DFT results

Compound & Space group & Theory & Result \\
\hline
B$_{2}$CPt$_{2}$Y & I4/mmm, tetragonal & DFT (r2SCAN) & degree of current spin polarization (negative when minority-spin dominated) 0.00 %; minimum plasma frequency over all directions 4.98 eV; free-carrier plasma frequency along the direction where it is highest 5.16 eV; ρ × λ 12.7 10⁻¹⁶ Ω m²; resistivity times electron mean free path along the axis where the product is smallest 12.7 10⁻¹⁶ Ω m²; worst-axis ρλ product 12.8 10⁻¹⁶ Ω m² \\
NiPdTe & Pnma, orthorhombic & r2SCAN+rVV10 & degree of current spin polarization (negative when minority-spin dominated) 0.00 %; square root of the Fermi-surface average of v_F² 3.99 10⁵ m/s; minimum plasma frequency over all directions 3.13 eV; ρ × λ 17.2 10⁻¹⁶ Ω m²; resistivity times electron mean free path along the axis where the product is smallest 12.5 10⁻¹⁶ Ω m²; worst-axis ρλ product 23.6 10⁻¹⁶ Ω m² \\
BeNi$_{2}$Si & Fm$\bar{3}$m, cubic & DFT (r2SCAN) & degree of current spin polarization (negative when minority-spin dominated) 0.00 %; minimum plasma frequency over all directions 7.58 eV; free-carrier plasma frequency along the direction where it is highest 7.58 eV; ρ × λ 6.5 10⁻¹⁶ Ω m²; resistivity times electron mean free path along the axis where the product is smallest 6.5 10⁻¹⁶ Ω m²; worst-axis ρλ product 6.5 10⁻¹⁶ Ω m² \\
N$_{4}$Ta$_{2}$Y & Cmcm, orthorhombic & DFT (r2SCAN) & degree of current spin polarization (negative when minority-spin dominated) 0.00 %; minimum plasma frequency over all directions 1.40 eV; free-carrier plasma frequency along the direction where it is highest 4.41 eV; ρ × λ 34.2 10⁻¹⁶ Ω m²; resistivity times electron mean free path along the axis where the product is smallest 16.4 10⁻¹⁶ Ω m²; worst-axis ρλ product 97.3 10⁻¹⁶ Ω m² \\
Ni$_{4}$Ti$_{3}$Zn & R$\bar{3}$m, rhombohedral & DFT (r2SCAN) & degree of current spin polarization (negative when minority-spin dominated) 0.00 %; minimum plasma frequency over all directions 2.71 eV; free-carrier plasma frequency along the direction where it is highest 3.09 eV; ρ × λ 14.9 10⁻¹⁶ Ω m²; resistivity times electron mean free path along the axis where the product is smallest 13.8 10⁻¹⁶ Ω m²; worst-axis ρλ product 17.7 10⁻¹⁶ Ω m² \\
B$_{4}$VY & Pbam, orthorhombic & DFT (r2SCAN) & degree of current spin polarization (negative when minority-spin dominated) 0.00 %; minimum plasma frequency over all directions 1.41 eV; free-carrier plasma frequency along the direction where it is highest 2.24 eV; ρ × λ 44.1 10⁻¹⁶ Ω m²; resistivity times electron mean free path along the axis where the product is smallest 32.9 10⁻¹⁶ Ω m²; worst-axis ρλ product 73.4 10⁻¹⁶ Ω m² \\
MoSc$_{2}$ & P4/nmm, tetragonal & DFT (r2SCAN) & degree of current spin polarization (negative when minority-spin dominated) -8 %; minimum plasma frequency over all directions 1.90 eV; free-carrier plasma frequency along the direction where it is highest 3.09 eV; ρ × λ 19.9 10⁻¹⁶ Ω m²; resistivity times electron mean free path along the axis where the product is smallest 16.2 10⁻¹⁶ Ω m²; worst-axis ρλ product 36.0 10⁻¹⁶ Ω m² \\
Lu2AsTe & R-3m & DFT (r2SCAN) & degree of current spin polarization (negative when minority-spin dominated) 0.00 %; minimum plasma frequency over all directions 3.12 eV; free-carrier plasma frequency along the direction where it is highest 4.59 eV; ρ × λ 20.0 10⁻¹⁶ Ω m²; resistivity times electron mean free path along the axis where the product is smallest 16.5 10⁻¹⁶ Ω m²; worst-axis ρλ product 34.8 10⁻¹⁶ Ω m² \\